[DFT-r2SCAN] amorphous gallium zinc oxide with an atomic Ga:Zn ratio of 2:1, Ga atom (neighbours O at 1.91, 1.91, 1.95, 1.98 and 2.04 Å; H at 1.91 Å; nearest metal Ga at 2.79 Å; 1.91 Å from the defect) at interstitial H (charge 0; as H on metal; nearest metals Zn at 1.7 Å, Ga at 1.9 Å, Ga at 2.6 Å, Zn at 2.8 Å and Ga at 3.4 Å) (remark: a learned potential made the glass; the structure isn't a minimum in HSE06; this form is never the stable one in HSE06): site-projected s spin magnetisation (PAW sphere) = -0.007 electrons, p-orbital spin population in the atom's PAW sphere = 0.000 electrons, d-orbital spin population in the atom's PAW sphere = 0.018 electrons
[rev-vdW-DF2//r²SCAN+rVV10] α-Al2O3 (0001), clean surface, ligand transfer O* + COCl2 → O-COCl* + Cl*, which hands Cl to a top Al atom (originally bonded to 3 O), 1.37 nm² cell (remark: not checked against measurements; the barrier may be largely the molecule's release from another site): forward activation barrier starting from the adsorbed reactant = 0.63 eV, transition-state energy vs. reactants at infinite separation = -0.22 eV, energy barrier for the back reaction = 2.09 eV